DFT results

Fe4Co in Fmmm, #69 by DFT (r2SCAN) → width of the energy range where the principal components of Re ε differ in sign 0.00 eV, average interband dielectric loss factor ε″ over the 800–2500 nm band 25